DFT results

* NaAg2RuBr8 (P2/m): r2SCAN+rVV10 nearest neighbours (Ru–Br) 2.49 Å, nearest neighbours (Ag–Br) 2.66 Å, nearest neighbours (Na–Br) 2.88 Å